{"formula": "Mg30CoFeO32", "sg": "P4/mmm", "xc": "r²SCAN+U", "energy separation to the next valence band of the same spin [eV]": 1.37, "energy separation between the spin-up and spin-down valence-band maxima [eV]": 0.97}
{"formula": "orthorhombic LiB13C2", "sg": "Imma, No. 74", "xc": "r2SCAN", "single-crystal elastic constant C44 [GPa]": 10.4, "single-crystal elastic constant C55 [GPa]": 229, "single-crystal elastic constant C66 [GPa]": 36.6}
{"formula": "tetragonal AgIr2F11", "sg": "I4/mcm, No. 140", "xc": "r2SCAN", "electron density-of-states effective mass [m_e]": 6.6, "Nc at 300 K [cm^-3]": 4.2e+20, "energy separation to the next conduction band of the same spin [eV]": 0.00, "effective mass of holes [m_e]": 35, "valence-band density-of-states effective mass [m_e]": 23, "effective valence band density of states (300 K) [cm^-3]": 2.7e+21}
{"formula": "hexagonal YMgGa", "sg": "P-62m, No. 189", "xc": "r2SCAN", "product of resistivity and electron mean free path along the least favourable axis [×10⁻¹⁶ Ω m²]": 172}
{"formula": "monoclinic BaBiAs", "sg": "C2/m, No. 12", "xc": "r²SCAN+rVV10", "D(EF) with spin-orbit interaction [per eV per atom]": 0.21}
{"formula": "Zr4Rh3Ir", "sg": "I4/mmm", "xc": "r2SCAN", "spectral reflectance R(λ) at 450 nm [%]": 36, "spectral reflectance R(λ) at 550 nm [%]": 38, "spectral reflectance R(λ) at 633 nm [%]": 51, "spectral reflectance R(λ) at 650 nm [%]": 53}
{"formula": "triclinic (NH4)4(H6TeO6)2(P4O12)·2H2O", "sg": "P-1, No. 2", "xc": "r²SCAN+rVV10", "mean Bader atomic volume of nitrogen [Å³]": 16.8, "mean Bader atomic volume of hydrogen [Å³]": 2.1, "mean Bader atomic volume of phosphorus [Å³]": 2.9, "mean Bader atomic volume of tellurium [Å³]": 8.4, "mean Bader atomic volume of oxygen [Å³]": 17.2}
{"formula": "triclinic C18H12CrN3O2", "sg": "P-1, No. 2", "xc": "r²SCAN+rVV10", "2p orbital population per C atom (occupied states)": 2.7, "mean energy of the filled carbon 2p states measured from the valence band edge [eV]": -5.48, "2p orbital population per O atom (occupied states)": 4.7, "mean energy of the filled oxygen 2p states measured from the valence band edge [eV]": -4.32}
{"formula": "hexagonal ScCoSb", "sg": "P-62m, No. 189", "xc": "r2SCAN", "Fermi-level DOS projected onto Sc 3d orbitals (per eV per Sc atom)": 0.23, "Fermi-level DOS projected onto Co 3d orbitals (per eV per Co atom)": 0.21, "Fermi-level DOS projected onto Sb 5s orbitals (per eV per Sb atom)": 0.003, "Fermi-level DOS projected onto Sb 5p orbitals (per eV per Sb atom)": 0.040}
{"formula": "orthorhombic CaNiSn2", "sg": "Cmcm, No. 63", "xc": "r2SCAN", "distance between the nearest nickel and tin atoms [angstrom]": 2.66, "distance between the nearest calcium and nickel atoms [angstrom]": 3.04}
{"formula": "YSnBi2", "sg": "P4/mmm", "xc": "r²SCAN+rVV10", "interband contribution to ε2 at 0.5 eV": 68, "interband contribution to ε2 at 0.75 eV": 47, "interband contribution to ε2 at 1 eV": 31, "interband contribution to ε2 at 1.25 eV": 24, "interband contribution to ε2 at 1.5 eV": 23, "interband contribution to ε2 at 2 eV": 19}
{"formula": "monoclinic Li2ScSbSe4", "sg": "P2/m, No. 10", "xc": "r2SCAN", "me*[010] [m_e]": 0.40, "electron effective mass along [101] [m_e]": 1.0, "electron effective mass along [10−1] [m_e]": 10}
{"formula": "orthorhombic SrRhO2", "sg": "Cmcm, No. 63", "xc": "r2SCAN", "spectral reflectance R(λ) at 450 nm [%]": 15, "spectral reflectance R(λ) at 550 nm [%]": 27, "spectral reflectance R(λ) at 633 nm [%]": 33, "spectral reflectance R(λ) at 650 nm [%]": 33}
{"formula": "trigonal Fe2Al", "sg": "P-3m1, No. 164", "xc": "r2SCAN", "modulus of elasticity in shear [GPa]": 82.9, "Young's modulus of elasticity [GPa]": 211, "lateral contraction ratio ν": 0.27, "crystal density [g/cc]": 6.23, "bulk modulus −V(∂P/∂V) [GPa]": 155, "universal anisotropy index A^U": 2.9}
{"formula": "hexagonal YCuIn", "sg": "P-62m, No. 189", "xc": "r2SCAN", "mean Bader charge on yttrium atoms [e]": 1.61, "mean Bader charge on copper atoms [e]": -1.08, "mean Bader charge on indium atoms [e]": -0.53}
{"formula": "monoclinic Ni5As", "sg": "C2/m, No. 12", "xc": "r2SCAN", "single-crystal elastic constant C46 [GPa]": 0.0}
{"formula": "orthorhombic Ag3AuF8", "sg": "C222, No. 21", "xc": "HSE06", "max abs(m) in Ag atomic spheres [μB]": 0.43, "max abs(m) in F atomic spheres [μB]": 0.15}
{"formula": "orthorhombic AgAuSe", "sg": "Cmcm, No. 63", "xc": "r2SCAN", "distance between the nearest gold and selenium atoms [angstrom]": 2.45, "distance between the nearest silver and selenium atoms [angstrom]": 2.70}
{"formula": "monoclinic Ba2SnSbP", "sg": "P21/m, No. 11", "xc": "r²SCAN+rVV10", "distance between the nearest tin and phosphorus atoms [angstrom]": 2.53, "distance between the nearest tin and antimony atoms [angstrom]": 2.92, "distance between the nearest barium and phosphorus atoms [angstrom]": 3.03}
{"formula": "orthorhombic MgAgGa", "sg": "Pmma, No. 51", "xc": "r2SCAN", "lightness (L*)": 91, "CIELAB red-green coordinate a*": 0.00, "CIE 1976 b* coordinate": -1, "chroma in the CIE L*a*b* colour space": 1}
{"formula": "tetragonal Ni4Cu4Zn", "sg": "I4/mmm, No. 139", "xc": "r2SCAN", "enthalpy of formation [eV/atom]": -0.02}
{"formula": "orthorhombic LaMg14Al", "sg": "Amm2, No. 38", "xc": "r2SCAN", "product of resistivity and electron mean free path along the least favourable axis [×10⁻¹⁶ Ω m²]": 30.3}
{"formula": "orthorhombic ZrAu6In", "sg": "Pmm2, No. 25", "xc": "r2SCAN", "D(EF) with spin-orbit interaction [per eV per atom]": 0.41}
{"formula": "hexagonal Hf9Mo4Ge", "sg": "P63/mmc, No. 194", "xc": "r2SCAN", "volume [Å³/atom]": 20.1}
{"formula": "rhombohedral N3S3F3", "sg": "R-3, No. 148", "xc": "r²SCAN+rVV10", "2p orbital population per N atom (occupied states)": 3.7, "mean energy of the filled nitrogen 2p states measured from the valence band edge [eV]": -2.27, "3p orbital population per S atom (occupied states)": 2.3, "mean energy of the filled sulfur 3p states measured from the valence band edge [eV]": -4.66, "2p orbital population per F atom (occupied states)": 5.3, "mean energy of the filled fluorine 2p states measured from the valence band edge [eV]": -4.45}
{"formula": "rhombohedral BiFeO3", "sg": "R3m, No. 160", "xc": "r²SCAN+U", "mn* parallel to the (001) plane [m_e]": 2.0, "electron effective mass along c [m_e]": 2.7}
{"formula": "M'-TmTaO4", "xc": "r2SCAN", "ratio of bulk modulus to shear modulus": 2.04, "speed of sound (longitudinal) [km/s]": 5.20, "vt [km/s]": 2.83, "average acoustic velocity [km/s]": 3.16, "TD [K]": 413, "amorphous limit of the lattice thermal conductivity [W m-1 K-1]": 1.2}
{"formula": "rhombohedral Y5BiSb4", "sg": "R-3m, No. 166", "xc": "r²SCAN+rVV10", "lightness (L*)": 69, "CIELAB red-green coordinate a*": 0.00, "CIE 1976 b* coordinate": 0.00, "chroma in the CIE L*a*b* colour space": 0.00}
{"formula": "orthorhombic Pr3Os", "sg": "Pnma, No. 62", "xc": "r2SCAN", "unscreened plasma energy of the conduction electrons [eV]": 2.02, "unscreened plasma energy (minimum over polarisation directions) [eV]": 1.80, "lowest plasmon excitation energy [eV]": 12.20, "total solar absorptance of an opaque surface [%]": 40, "luminous transmittance of a 10 nm thick film [%]": 19, "width of the energy range where the principal components of Re ε differ in sign [eV]": 0.00}
{"formula": "orthorhombic La4CBiSb", "sg": "Cmcm, No. 63", "xc": "r²SCAN+rVV10", "Fermi-level DOS projected onto La 5d orbitals (per eV per La atom)": 0.75, "Fermi-level DOS projected onto La 4f orbitals (per eV per La atom)": 0.083, "Fermi-level DOS projected onto C 2p orbitals (per eV per C atom)": 0.13, "Fermi-level DOS projected onto Bi 6s orbitals (per eV per Bi atom)": 0.004, "Fermi-level DOS projected onto Bi 6p orbitals (per eV per Bi atom)": 0.089, "Fermi-level DOS projected onto Sb 5s orbitals (per eV per Sb atom)": 0.005}
{"formula": "monoclinic La3Pd4Ag2", "sg": "C2/m, No. 12", "xc": "r2SCAN", "single-crystal elastic constant C44 [GPa]": 14.0, "single-crystal elastic constant C55 [GPa]": 25.4, "single-crystal elastic constant C66 [GPa]": 23.3, "single-crystal elastic constant C15 [GPa]": -4.0, "single-crystal elastic constant C25 [GPa]": -9.7, "single-crystal elastic constant C35 [GPa]": 1.7}
{"formula": "Nb2CuGa3", "sg": "P63/mmc", "xc": "r2SCAN", "bulk modulus B [GPa]": 170}